DFT results

formula  symmetry  expt.  functional  result
ScSbO4  Pnc2  -  Boltzmann equation in r2SCAN  off-diagonal share of the lattice thermal conductivity at 300 K from r2SCAN Boltzmann transport 1.58 %; lattice thermal conductivity anisotropy ratio κ_max/κ_min at 300 K (BTE, r2SCAN) 1.11; smallest principal value of the lattice thermal conductivity tensor at 300 K from the Boltzmann transport equation with r²SCAN 17.66 W/mK; mean relative phonon linewidth at 300 K (BTE, r2SCAN) 0.93 %; average lattice thermal conductivity at 300 K from the Boltzmann transport equation with r2SCAN 18.82 W/mK
SnGe5Si4  P2_1  -  Boltzmann equation in r2SCAN  off-diagonal share of the lattice thermal conductivity at 300 K from r2SCAN Boltzmann transport 0.46 %; lattice thermal conductivity anisotropy ratio κ_max/κ_min at 300 K (BTE, r2SCAN) 1.09; smallest principal value of the lattice thermal conductivity tensor at 300 K from the Boltzmann transport equation with r²SCAN 34.56 W/mK; mean relative phonon linewidth at 300 K (BTE, r2SCAN) 0.23 %; orientationally averaged κ_lat at 300 K from r2SCAN 36.3 W/mK
Cs2PbGe (cesium lead germanide)  I4_1/a  -  Boltzmann equation in r2SCAN  off-diagonal share of the lattice thermal conductivity at 300 K from r2SCAN Boltzmann transport 43.00 %; lattice thermal conductivity anisotropy ratio κ_max/κ_min at 300 K (BTE, r2SCAN) 1.15; smallest principal value of the lattice thermal conductivity tensor at 300 K from the Boltzmann transport equation with r²SCAN 0.19 W/mK; mean relative phonon linewidth at 300 K (BTE, r2SCAN) 5.70 %; orientationally averaged κ_lat at 300 K from r2SCAN 0.20 W/mK
Y6IrO12  R-3  -  Boltzmann equation in r2SCAN  off-diagonal share of the lattice thermal conductivity at 300 K from r2SCAN Boltzmann transport 8.11 %; mean relative phonon linewidth at 300 K (BTE, r2SCAN) 2.05 %
CoBO3  C2/c  -  Boltzmann equation in r2SCAN  off-diagonal share of the lattice thermal conductivity at 300 K from r2SCAN Boltzmann transport 0.00 %; κ_lat along the lowest-conductivity axis (T = 300 K, r²SCAN) 56.9 W/mK; mean relative phonon linewidth at 300 K (BTE, r2SCAN) 0.30 %; average lattice thermal conductivity at 300 K from the Boltzmann transport equation with r2SCAN 70.28 W/mK
Cs3RbPb2Ge2 (cesium rubidium lead germanide)  C2  -  Boltzmann equation in r2SCAN+rVV10  off-diagonal share of the lattice thermal conductivity at 300 K from r2SCAN Boltzmann transport 45.34 %; lattice thermal conductivity anisotropy ratio κ_max/κ_min at 300 K (BTE, r2SCAN) 1.16; smallest principal value of the lattice thermal conductivity tensor at 300 K from the Boltzmann transport equation with r²SCAN 0.19 W/mK; mean relative phonon linewidth at 300 K (BTE, r2SCAN) 7.39 %; mean phonon thermal conductivity κph at 300 K calculated using r2SCAN with van der Waals corrections 0.20 W/mK
InGa3S4 (indium gallium sulfide)  P3m1  -  Boltzmann equation in r2SCAN+rVV10  off-diagonal share of the lattice thermal conductivity at 300 K from r2SCAN Boltzmann transport 0.00 %; κ_lat anisotropy (most conductive over least conductive direction) at T = 300 K in r2SCAN with a dispersion correction 20.6; vdW-corrected r2SCAN phonon thermal conductivity κph in the direction of poorest heat conduction at 300 K 1.27 W/mK; mean phonon Γ/ω (r2SCAN+vdW, 300 K) 0.6 %; average lattice thermal conductivity at 300 K from the Boltzmann transport equation with r2SCAN 17.88 W/mK
La2MoO6  I41/acd  -  Boltzmann equation in r2SCAN  off-diagonal share of the lattice thermal conductivity at 300 K from r2SCAN Boltzmann transport 17.73 %; lattice thermal conductivity anisotropy ratio κ_max/κ_min at 300 K (BTE, r2SCAN) 1.42; smallest principal value of the lattice thermal conductivity tensor at 300 K from the Boltzmann transport equation with r²SCAN 2.43 W/mK; mean relative phonon linewidth at 300 K (BTE, r2SCAN) 3.06 %; orientationally averaged κ_lat at 300 K from r2SCAN 3.1 W/mK
CdZnSb3As  P2_1/c  -  Boltzmann equation in r2SCAN  off-diagonal share of the lattice thermal conductivity at 300 K from r2SCAN Boltzmann transport 2.54 %; lattice thermal conductivity anisotropy ratio κ_max/κ_min at 300 K (BTE, r2SCAN) 1.35; smallest principal value of the lattice thermal conductivity tensor at 300 K from the Boltzmann transport equation with r²SCAN 3.81 W/mK; mean relative phonon linewidth at 300 K (BTE, r2SCAN) 1.30 %; average lattice thermal conductivity at 300 K from the Boltzmann transport equation with r2SCAN 4.35 W/mK
Mn3GeO8  Pmmm  -  Boltzmann equation in r2SCAN  off-diagonal share of the lattice thermal conductivity at 300 K from r2SCAN Boltzmann transport 0.98 %; mean relative phonon linewidth at 300 K (BTE, r2SCAN) 0.76 %
Be2Si2AsP3  C2  -  Boltzmann equation in r2SCAN  off-diagonal share of the lattice thermal conductivity at 300 K from r2SCAN Boltzmann transport 0.06 %; lattice thermal conductivity anisotropy ratio κ_max/κ_min at 300 K (BTE, r2SCAN) 1.07; smallest principal value of the lattice thermal conductivity tensor at 300 K from the Boltzmann transport equation with r²SCAN 80.34 W/mK; mean relative phonon linewidth at 300 K (BTE, r2SCAN) 0.24 %; average lattice thermal conductivity at 300 K from the Boltzmann transport equation with r2SCAN 82.34 W/mK; average lattice thermal conductivity at 300 K for a grain size of 20 nm (r2SCAN) 7.9 W/mK
Zn4TeSe3  P-43m  -  Boltzmann equation in r2SCAN+rVV10  off-diagonal share of the lattice thermal conductivity at 300 K from r2SCAN Boltzmann transport 1.60 %; lattice thermal conductivity anisotropy ratio κ_max/κ_min at 300 K (BTE, r2SCAN) 1.00; smallest principal value of the lattice thermal conductivity tensor at 300 K from the Boltzmann transport equation with r²SCAN 13.91 W/mK; mean relative phonon linewidth at 300 K (BTE, r2SCAN) 1.12 %; mean phonon thermal conductivity κph at 300 K calculated using r2SCAN with van der Waals corrections 13.9 W/mK
CdAs2 (cadmium diarsenide)  I4_122  -  Boltzmann equation in r2SCAN+rVV10  off-diagonal share of the lattice thermal conductivity at 300 K from r2SCAN Boltzmann transport 2.53 %; κ_lat anisotropy (most conductive over least conductive direction) at T = 300 K in r2SCAN with a dispersion correction 2; vdW-corrected r2SCAN phonon thermal conductivity κph in the direction of poorest heat conduction at 300 K 2.72 W/mK; mean phonon Γ/ω (r2SCAN+vdW, 300 K) 1.8 %; average lattice thermal conductivity at 300 K from the Boltzmann transport equation with r2SCAN 3.65 W/mK
WSeS (tungsten sulfoselenide)  P-3m1  -  Boltzmann equation in r2SCAN+D4  off-diagonal share of the lattice thermal conductivity at 300 K from r2SCAN Boltzmann transport 0.00 %; average lattice thermal conductivity at 300 K from the Boltzmann transport equation with r2SCAN 55.04 W/mK; mean phonon Γ/ω (r2SCAN+vdW, 300 K) 0.2 %; smallest principal value of the lattice thermal conductivity tensor at 300 K from the Boltzmann transport equation with r²SCAN 1.86 W/mK; κ_lat anisotropy (most conductive over least conductive direction) at T = 300 K in r2SCAN with a dispersion correction 43.9
MgCdSb4 (magnesium cadmium antimonide)  C2  -  Boltzmann equation in r2SCAN+rVV10  off-diagonal share of the lattice thermal conductivity at 300 K from r2SCAN Boltzmann transport 5.78 %; lattice thermal conductivity anisotropy ratio κ_max/κ_min at 300 K (BTE, r2SCAN) 1.56; smallest principal value of the lattice thermal conductivity tensor at 300 K from the Boltzmann transport equation with r²SCAN 1.26 W/mK; mean relative phonon linewidth at 300 K (BTE, r2SCAN) 1.98 %; average lattice thermal conductivity at 300 K from the Boltzmann transport equation with r2SCAN 1.53 W/mK
PX-phase PTO  -  PbTiO3 (P4mm): thermal conductivity 2 W/(m K) (single crystal)  Boltzmann equation in r2SCAN  off-diagonal share of the lattice thermal conductivity at 300 K from r2SCAN Boltzmann transport 27.60 %; κL,max/κL,min (r2SCAN, 300 K) 2.6; κ_lat along the lowest-conductivity axis (T = 300 K, r²SCAN) 1.15 W/mK; r2SCAN average phonon linewidth-to-frequency ratio at 300 K 4.9 %; average lattice thermal conductivity at 300 K from the Boltzmann transport equation with r2SCAN 1.78 W/mK
TaOBr2  C2/m  -  Boltzmann equation in r2SCAN+rVV10  off-diagonal share of the lattice thermal conductivity at 300 K from r2SCAN Boltzmann transport 2.00 %; κ_lat anisotropy (most conductive over least conductive direction) at T = 300 K in r2SCAN with a dispersion correction 14.8; smallest principal value of the lattice thermal conductivity tensor at 300 K from the Boltzmann transport equation with r²SCAN 1.05 W/mK; mean phonon Γ/ω (r2SCAN+vdW, 300 K) 1.3 %; average lattice thermal conductivity at 300 K from the Boltzmann transport equation with r2SCAN 9.30 W/mK
GeAsSe  Pnna  -  Boltzmann equation in r2SCAN+rVV10  off-diagonal share of the lattice thermal conductivity at 300 K from r2SCAN Boltzmann transport 3.00 %; lattice thermal conductivity anisotropy ratio κ_max/κ_min at 300 K (BTE, r2SCAN) 6.61; smallest principal value of the lattice thermal conductivity tensor at 300 K from the Boltzmann transport equation with r²SCAN 0.79 W/mK; mean relative phonon linewidth at 300 K (BTE, r2SCAN) 0.80 %; average lattice thermal conductivity at 300 K from the Boltzmann transport equation with r2SCAN 3.60 W/mK
Na4SnO4 (sodium orthostannate)  P-1  -  Boltzmann equation in r2SCAN  off-diagonal share of the lattice thermal conductivity at 300 K from r2SCAN Boltzmann transport 14.00 %; lattice thermal conductivity anisotropy ratio κ_max/κ_min at 300 K (BTE, r2SCAN) 1.16; smallest principal value of the lattice thermal conductivity tensor at 300 K from the Boltzmann transport equation with r²SCAN 2.96 W/mK; mean relative phonon linewidth at 300 K (BTE, r2SCAN) 2.80 %; orientationally averaged κ_lat at 300 K from r2SCAN 3.16 W/mK
YWB4 (yttrium tungsten boride)  P6/mmm  -  Boltzmann equation in r2SCAN  off-diagonal share of the lattice thermal conductivity at 300 K from r2SCAN Boltzmann transport 0.40 %; mean relative phonon linewidth at 300 K (BTE, r2SCAN) 0.49 %
Sr3La4O9 (strontium lanthanum oxide)  Cc  -  Boltzmann equation in r2SCAN  off-diagonal share of the lattice thermal conductivity at 300 K from r2SCAN Boltzmann transport 26.78 %; lattice thermal conductivity anisotropy ratio κ_max/κ_min at 300 K (BTE, r2SCAN) 1.05; smallest principal value of the lattice thermal conductivity tensor at 300 K from the Boltzmann transport equation with r²SCAN 2.33 W/mK; mean relative phonon linewidth at 300 K (BTE, r2SCAN) 3.37 %; orientationally averaged κ_lat at 300 K from r2SCAN 2.4 W/mK
CrVO2(OH)2  Pmn2_1  -  Boltzmann equation in r2SCAN+rVV10  off-diagonal share of the lattice thermal conductivity at 300 K from r2SCAN Boltzmann transport 1.97 %; mean phonon Γ/ω (r2SCAN+vdW, 300 K) 1.3 %
LiGaGe2N4  Pmn21  -  Boltzmann equation in r2SCAN  off-diagonal share of the lattice thermal conductivity at 300 K from r2SCAN Boltzmann transport 0.19 %; lattice thermal conductivity anisotropy ratio κ_max/κ_min at 300 K (BTE, r2SCAN) 1.36; smallest principal value of the lattice thermal conductivity tensor at 300 K from the Boltzmann transport equation with r²SCAN 55.16 W/mK; mean relative phonon linewidth at 300 K (BTE, r2SCAN) 0.31 %; orientationally averaged κ_lat at 300 K from r2SCAN 67.3 W/mK
Mg4ZrN4 (magnesium zirconium nitride)  P-1  -  Boltzmann equation in r2SCAN  off-diagonal share of the lattice thermal conductivity at 300 K from r2SCAN Boltzmann transport 8.07 %; lattice thermal conductivity anisotropy ratio κ_max/κ_min at 300 K (BTE, r2SCAN) 1.34; smallest principal value of the lattice thermal conductivity tensor at 300 K from the Boltzmann transport equation with r²SCAN 5.86 W/mK; r2SCAN average phonon linewidth-to-frequency ratio at 300 K 2.2 %; average lattice thermal conductivity at 300 K from the Boltzmann transport equation with r2SCAN 6.69 W/mK